According to ωB97M-V//ωB97X-D3(BJ), the gas-phase dissociative electron attachment e⁻ + CHF2O → COF2⁻ + H (parent molecule: difluoromethoxy radical) (remark: not checked against measurements) has an E_th (thermochemical, 0 K) of 0.20 eV.

At the rev-vdW-DF2 level, Ge in place of one W atom 4.6 Å below the W(100) surface (remark: this method missed its lab check on pure metals) shows a formation energy of substitutional Ge on the W site (referenced to the elemental solids) of 1.50 eV.